With r2SCAN meta-GGA, we obtain for Co5Al3 intermetallic in Cmmm, no. 65 (remark: doubtful: it includes the strain energy of another functional's geometry) a formation energy of -0.40 eV/atom.

With r2SCAN meta-GGA, we obtain for magnesium silver titanium sulfide (MgAg2TiS4) in I-4, no. 82 a formation energy of -1.01 eV/atom.

Calculations on Ta2Hf2Se2Te5S in Cm, no. 8 with rVV10 yield a formation energy of -0.71 eV/atom.

With HSE06 hybrid DFT, we obtain for tin selenide (Sn5Se4) in P21/c, no. 14 (remark: doubtful: it includes the strain energy of another functional's geometry) a formation energy of -0.28 eV/atom.

Calculations on Ca2PdCuAl4 intermetallic in Amm2, no. 38 with r2SCAN meta-GGA yield a formation energy of -0.54 eV/atom.

With HSE06 hybrid DFT, we obtain for Ba12Al2Zn intermetallic in I4/m, no. 87 a formation energy of -0.07 eV/atom.

Calculations on Ba8Ir4Cu3Au intermetallic in R3m, no. 160 with r2SCAN meta-GGA (remark: doubtful) yield a formation energy of -0.25 eV/atom.

Calculations on Sr8Si3GeO16 in P1, no. 1 with SevenNet-0+D3(BJ) (machine-learned potential) yield a formation energy of -3.05 eV/atom.

With SevenNet-l3i5 (machine-learned potential), we obtain for Mg6YSc3Co4 in Cm (remark: doubtful: it relaxed to a cell whose proportions differ from the given one's by over 8%) a formation energy of -0.16 eV/atom.

With PET-OMAD-S (machine-learned potential), we obtain for ordered Ta0.75Nb0.25Pd2 in Immm, no. 71 a formation energy of -0.46 eV/atom.

Calculations on Al4GaP2As3 in R3m, no. 160 with HSE06 hybrid DFT yield a formation energy of -0.63 eV/atom.

Calculations on scandium gallium arsenide (Sc10Ga3As3) in P-62m, no. 189 with r2SCAN-L (remark: doubtful: it includes the strain energy of another functional's geometry) yield a formation energy of -0.88 eV/atom.